First-principles data

elementary step CHCH(CH)O* + * → CHCHO* + CH* on Ir(100)
functional: optB88-vdW//rev-vdW-DF2
remark: the same calculation in rev-vdW-DF2 missed its lab check
forward barrier Ea,fwd, referenced to the adsorbed reactant: 0.53 eV

baddeleyite-type hafnium oxide, Sr-H pair (Sr_Hf–H_i), charge 0, spin 1/2, about C1 symmetry, nucleus: O with 2 Hf at 2.03 to 2.10 Å, 1 O at 2.08 Å and 1 Sr at 2.36 Å, with the most spin
functional: r²SCAN on HSE06 geometries
remark: this charge is never the stable one; in a test radical the isotropic part was over 25% off the all-electron value
¹⁷O isotropic hyperfine coupling constant: -83.0 MHz
anisotropic ¹⁷O hyperfine coupling constant b (A∥ = a + 2b): -86.6 MHz

surface step cyclo-CCH2CHCHCHCH2CH2CH* → cyclo-CCHCH2CH2CHCHCHCH* + H* on θ-CuAl2(101) (Al/Cu termination)
functional: rev-vdW-DF2
d(C–H) at the transition state for the bond being cleaved: 1.72 angstrom
ν_imag of the transition state (magnitude, slab frozen): 891 cm^-1
Bader charge on the adsorbate in the transition state (net): -1.68 e
ZPE correction to the forward barrier: -0.20 eV

alpha-Ti [P63/mmc], Nb migration by the vacancy mechanism, path: the lowest for long-range travel within one plane, on Ti's site, paired with a vacancy of Ti
functional: PBEsol
activation barrier for hopping: 0.38 eV

gaseous SiF4(NH3), name: amminetetrafluorosilicon
functional: binary-encounter-Bethe (BEB) theory on G0W0 levels//ωB97X-D3(BJ)
remark: not checked against measurements
total electron-impact ionization cross section at 200 eV: 8.85 Å²
total electron-impact ionization cross section at 500 eV: 5.77 Å²
total electron-impact ionization cross section at 1000 eV: 3.65 Å²

perovskite (BaZrO3)_8 cell with La occupying 1 and Na occupying 1 of the Ba positions, lowest arrangement found, stress-free, space group P-4m2, pseudocubic axes a ≤ b ≤ c
functional: PBEsol on r²SCAN+rVV10 geometries
remark: not checked against measurements
average BEC of Ba along a: 2.65 e
average Z*bb(Ba): 2.65 e
site-averaged BEC of Ba along c: 2.82 e
average BEC of Na along a: 1.22 e
average Z*bb(Na): 1.22 e
site-averaged BEC of Na along c: 1.30 e

germanium-doped Hf0.75Zr0.25O2, monoclinic P21/c polymorph, 6.25% cation-site doping, stress-free, one quasi-random Hf23Zr7Ge2O64 cell
functional: PBEsol
remark: not checked against measurements
tr(ε∞)/3: 5.02

the reaction Rh(C2H4)(Cp)* → Rh(Cp)* + C2H4* on Rh(100)
functional: harmonic transition-state theory on r²SCAN+rVV10//rev-vdW-DF2
remark: the same calculation in rev-vdW-DF2 missed its lab check on barriers; the barrier may be far too high, as the path may not begin at the reactant's lowest pose
log10 of the reverse reaction rate per site in s⁻¹ at unit coverages and 300 °C: 9.8